1. SnSi7 [Pmm2], on the lattice of GeSi7: GFN1-xTB (tight binding) lowest ω$_{opt}$(Γ) (< 0 if imaginary) 55.26 cm-1
2. AgAlTe2 [I-42d], +2.25% biaxial strain in the (001) plane, other dimensions held: PBE+D3(BJ) m$_{e}$* 0.11 m₀
3. Mn$_{2}$Fe$_{2}$PdNi$_{3}$ [No. 99], uniaxial strain ∥ [001]: -0.75%: PET-OMat-S (machine-learned potential) volume 12.4 Å³ per atom
4. Sc$_{4}$GaN$_{5}$ [No. 166]: DFT (PBEsol) (remark: doubtful: the gap is so narrow that the bands may be inverted) m$_{e}$* 0.29 m₀
5. GeBiInTe$_{4}$, nanosheet, +2.4% uniaxial strain along the shortest lattice vector, other dimensions fixed: DFT (PBE) energy relative to the unstrained structure 1.790 meV/atom, uniaxial membrane stress (negative in compression) 1.104 N/m
6. SnCl4 [P2/c], +2.4% biaxial strain in the (001) plane, other dimensions held: r2SCAN+D3(BJ) energy relative to the unstrained structure 1.370 meV/atom, mean in-plane stress σ$_{∥}$ (positive = tensile) 0.531 GPa
7. Ti$_{5}$MoN$_{6}$ [No. 12], uniaxial strain ∥ [001]: -3.6%: GFN1-xTB (tight binding) energy relative to the unstrained structure 6.668 meV/atom, uniaxial stress σ (positive in tension) -7.016 GPa
8. HfTi$_{3}$O$_{8}$ [No. 65], ε$_{biax}$ = +3% in the (100) plane, all other strains zero: GFN1-xTB (tight binding) computed direct band gap 1.431 eV
9. ilmenite-type MnSnO$_{3}$, ε$_{biax}$ = +3% in the (0001) plane, all other strains zero: rigid-ion Morse (force field) energy relative to the unstrained structure 23.49 meV/atom, mean in-plane stress σ$_{∥}$ (positive = tensile) 9.660 GPa
10. Sb$_{2}$SSeI$_{2}$, nanosheet, ε$_{biax}$ = -3% in plane: PBEsol+D3(BJ) (remark: doubtful) hole effective mass m$_{h}$* harmonically averaged over directions 0.911 m₀
11. AgLiCl$_{2}$ [No. 166], uniaxial strain ∥ [0001]: +0.5%: DFT (PBEsol) energy relative to the unstrained structure 0.020 meV/atom, uniaxial stress σ (positive in tension) 0.161 GPa
12. SrCaF$_{4}$ [No. 166], under biaxial strain of +3% in the (0001) plane: GW (G0W0 from PBE) computed band gap 10.06 eV
13. InAlPAs [No. 156]: DFT (PBE) computed direct band gap 0.581 eV
14. Mg$_{2}$PbSnS$_{4}$ [No. 65]: DFT (PBE) (remark: doubtful: it includes the strain energy of another functional's geometry) ΔH$_{f}$ -0.81 eV atom⁻¹
15. Zr2Nb3N5 [R-3m], at 3 GPa: r2SCAN meta-GGA relative change in volume ΔV/V$_{0}$ -0.984 %
16. TiAl$_{3}$ [No. 123]: DFT (PBE) lowest ω$_{opt}$(Γ) (< 0 if imaginary) 93.01 cm-1
17. Mn$_{6}$AlGe [No. 123]: DFT (PBE) (remark: not the ground state) ΔH$_{f}$ -0.04 eV atom⁻¹
18. SbVSe4 [P-6m2], +1% uniaxial strain along [11-20], other dimensions held: DFT-LDA magnetic moment per atom 0.14 μ_B/atom
19. Ti$_{2}$NbCo$_{9}$ [No. 65]: r2SCAN meta-GGA d$_{max}$ from Nb to its first coordination shell 2.537 Å
20. Hg$_{5}$S$_{4}$Te [No. 119]: Stillinger-Weber (force field) shear modulus (VRH average) 20.14 GPa, polycrystalline Young's modulus (Hill) 54.47 GPa, stiffness matrix element C11 86.79 GPa, stiffness matrix element C12 43.37 GPa, stiffness matrix element C13 52.56 GPa, stiffness matrix element C33 83.12 GPa
21. rhombohedral Al$_{4}$C$_{3}$ [No. 166]: HSE06@PBE computed band gap 2.28 eV [experimental value: band gap = 3.0 eV (approximate value)]
22. Bi$_{2}$Se$_{3}$, nanosheet: r2SCAN+D3(BJ) electron affinity (EA) 4.93 eV
23. GaAlP$_{2}$ [No. 156]: DFT-LDA volume 19.8 Å³ per atom
24. GaB$_{7}$N$_{4}$P$_{4}$ [No. 25]: PBE+D3(BJ) volume 12.4 Å³ per atom